Calculated properties

| Compound | Space group | Case | Functional | Remark | Result |
|---|---|---|---|---|---|
| Ba2Mn3Sb2O2 | I4/mmm, tetragonal | - | r2SCAN | - | total magnetic moment per atom 0.00 Bohr magnetons per atom |
| LiMg(NH3)2(BH4)3 | P6_3/m, hexagonal | free holes | HSE06 + spin-orbit coupling | The holes are so heavy that they may hop rather than move in bands, which the calculation assumes | maximum power factor divided by relaxation time at 300 K 10 ×10¹⁰ W/(m K² s); maximum power factor divided by relaxation time at 600 K 13 ×10¹⁰ W/(m K² s); maximum power factor divided by relaxation time at 900 K 15 ×10¹⁰ W/(m K² s) |
| SrY2GeN4 | Cmcm, orthorhombic | - | r2SCAN + spin-orbit coupling | - | σa/τ (undoped, 900 K) 0.0027 ×10¹⁸ per Ω m s; σb/τ (undoped, 900 K) 0.00078 ×10¹⁸ per Ω m s; intrinsic c-axis conductivity per unit relaxation time (σc/τ) at T = 900 K 0.00044 ×10¹⁸ per Ω m s |
| ThRh2B2C | I4/mmm, tetragonal | - | PBEsol + spin-orbit coupling | - | high-energy cut-off of the phonon spectrum 160 meV |
| Bi2NiO6 | Pnnm, orthorhombic | T/K = 600 | r2SCAN+U | - | lattice thermal conductivity 5.9 W/m·K; kL (no isotope scattering) 5.9 W/m·K; κL at 100 nm grain size 4.0 W/m·K; lattice thermal diffusivity (D_lat) 2.0 mm²/s; CV/V 2.95 MJ/(m³ K); heat-capacity-weighted anharmonic phonon linewidth as a percentage of frequency 2.6 |
| CsAgBr2 | Cmcm, orthorhombic | - | r2SCAN and r2SCAN+rVV10 | - | high-frequency dielectric constant ε∞ 3.48; ε_ionic 4.23; refraction index 1.87; Δn 0.038; below-bandgap Fresnel reflectance 0.091; αel 14.3 Å³ per formula unit |
| Ba2SnSbAs | P21/m | holes | HSE06 + spin-orbit coupling | - | Seebeck coefficient α for a doping density of 1e+18/cm³ at 900 K -141 uV/K; Seebeck coefficient α for a doping density of 1e+19/cm³ at 900 K -10 uV/K; Seebeck coefficient α for a doping density of 1e+20/cm³ at 900 K 196 uV/K; Seebeck coefficient α for a doping density of 1e+21/cm³ at 900 K 48 uV/K |
| AgAu2F12 | P-1 | - | HSE06 | - | high-frequency dielectric constant ε∞ 3.05; refraction index 1.75; Δn 0.110; below-bandgap Fresnel reflectance 0.074; αel 19.7 Å³ per formula unit |
| Ag2S3 | Fdd2 | - | r2SCAN and r2SCAN+rVV10 | signs depend on the cell's orientation | electronic contribution to the electro-optic coefficient r13 -1.95 pm/V; electronic contribution to the electro-optic coefficient r51 -3.00 pm/V; electronic contribution to the electro-optic coefficient r33 -2.51 pm/V; electronic contribution to the electro-optic coefficient r23 0.47 pm/V; electronic contribution to the electro-optic coefficient r42 0.54 pm/V |
| ordered Mg0.5Hg0.5Se | P3m1, trigonal | - | HSE06 + spin-orbit coupling | - | σa/τ (undoped, 600 K) 0.00017 ×10¹⁸ per Ω m s; σa/τ (undoped, 900 K) 0.0092 ×10¹⁸ per Ω m s; intrinsic c-axis conductivity per unit relaxation time (σc/τ) at T = 600 K 0.00011 ×10¹⁸ per Ω m s; intrinsic c-axis conductivity per unit relaxation time (σc/τ) at T = 900 K 0.0060 ×10¹⁸ per Ω m s |
| Ca3SbBO3 | P6_3/mmc, hexagonal | - | r2SCAN | - | mean on-site interatomic force constant (IFC) for Ca 97 N/m; mean on-site interatomic force constant (IFC) for Sb 82 N/m; mean on-site interatomic force constant (IFC) for B 629 N/m; mean on-site interatomic force constant (IFC) for O 302 N/m |
| CuZn2(PO4)2 | P-1 | at 300 K | r2SCAN | - | lattice thermal conductivity along the a axis within a single 100 nm grain 5.3 W/m·K; b-axis lattice thermal conductivity of a single 100 nm grain 4.2 W/m·K; c-axis lattice thermal conductivity of a single 100 nm grain 3.8 W/m·K |
| Y2FeAlO6 | P2_1/c, monoclinic | T/K = 300 | r2SCAN+U | - | lattice thermal conductivity 7.5 W/m·K; kL (no isotope scattering) 7.5 W/m·K; κL at 100 nm grain size 4.7 W/m·K; lattice thermal diffusivity (D_lat) 2.6 mm²/s; CV/V 2.92 MJ/(m³ K); heat-capacity-weighted anharmonic phonon linewidth as a percentage of frequency 1.9 |
| Sr2HoMoO6 | P2_1/c, monoclinic | - | r2SCAN+U | - | root-mean-square displacement of Sr along one axis at 0 K 0.042 Å; root-mean-square displacement of Ho along one axis at 0 K 0.029 Å; root-mean-square displacement of Mo along one axis at 0 K 0.030 Å; root-mean-square displacement of O along one axis at 0 K 0.060 Å |
| NaCu3Te2 | R-3m, rhombohedral | - | r2SCAN | - | highest polar LO phonon frequency 203 cm⁻¹ |
| TaS3 (tantalum trisulfide) | P2_1/m, monoclinic | - | r2SCAN+rVV10 | - | formation energy per atom -0.96 eV per atom |